First-principles data

perovskite KNiF$_3$
functional: r2SCAN+U+rVV10
net magnetization: 0.0 μB per atom

InPaO$_4$ in C2/c
functional: r2SCAN+rVV10
net magnetization: 0.0 μB per atom

PtAgPb in Cmcm
functional: r²SCAN
net magnetization: 0.0 μB per atom

Ag$_3$TaS$_4$ in P$\bar{4}$3n
functional: r²SCAN
net magnetization: 0.0 μB per atom